DFT results

a single Au adatom on bare TiN(111), ending in Ti
functional: rev-vdW-DF2
remark: the same calculation in r2SCAN+rVV10 missed its lab check on barriers; the program warned about an electronic state
hopping barrier along the easiest diffusion direction: 0.141 eV

SiF4 adsorbed on Ge(100)-(2×1), with one H on each dimer atom, coverage 0.78 per nm², intact
functional: r2SCAN+rVV10
minimum nonbonded Si(ads)···H(surf) distance: 3.02 Å
largest adsorption-induced change in Si-F bond length: 0.005 Å

aq. reaction producing CH3COOH + GeF2(OH)(SiH3) from CH3C(O)OOH + GeHF2(SiH3), undissociated species, c = 1 mol/L, pure H2O as implicit solvent only
functional: PBE0-D3(BJ)/SMD//B3LYP-D4
remark: checked against only a few measurements
Gibbs free energy of reaction at 25 °C: -378.0 kJ mol⁻¹

aqueous cleavage of the Si-O bond of Si-OH at a corner of the cage Si4O6, whose other corners bear H (a cluster model of SiO2) by HF with H3O⁺, associative mechanism, 3 additional explicit waters, preformed etchant complex at 1 mol/L
functional: ωB97M-V/C-PCM//B3LYP-D4
remark: this method missed its lab check; the change with temperature is unreliable
log10 of the pseudo-first-order Eyring rate constant per bond in s⁻¹ at 80 °C and 1 mol/L preassociated etchant: 1.3

P42/nmc-phase ZrO2 (tetragonal), on a (011) polar-phase template at +2% epitaxial strain, each phase in its own minimum-energy orientation
functional: r2SCAN
remark: not checked against measurements
orientationally averaged ε_∞: 4.99

Pt_3 supported on the 0.25 ML (2×2) phase of hcp-bound O on Ru(0001), most stable cluster geometry obtained, surface reaction not included
functional: RPBE
remark: the same calculation in r2SCAN+rVV10 missed its lab check; rests on an intact structure that is metastable against reacting with the surface
ΔE for detaching one adatom to infinite separation on the surface: 0.53 eV

oxygen vacancy in TiN(001)/a-Al2O3/TiN(001) stack with 5.2 extra O atoms per nm², interface 2, a-Al2O3 side, 5.9 Å from the electrode's surface plane, site bonded to 3 Al, 8.6×10¹³ /cm²
functional: r2SCAN
remark: one site in one model
stable charge state for E_F at the electrode Fermi level: 2 e
Bader electron transfer from the defect to the electrode: 0.80
shortest distance across the vacancy, Al-Al: 4.26 Å

dissociative electron attachment to gas-phase Ir(NH3) giving Ir⁻ + NH3
functional: PBE0-D3(BJ)//ωB97X-D3(BJ)
remark: not checked against measurements
thermochemical onset at 0 K: -0.47 eV